Simulation summary

compound & space group & system & method & work function Φ [eV] \\
\hline
hexagonal Nb$_{2}$YB$_{6}$(10$\bar{1}$0) slab & No. 191 & 9.4 Å slab & r2SCAN+SOC & 5.02 \\